Computed values

Task: estimate the HSE06 result for the point defect La_Hf in Hf3 N1 Zn3 in Fd3̄m, #227 (1 out of 12).
Answer: substitution energy 1.55 eV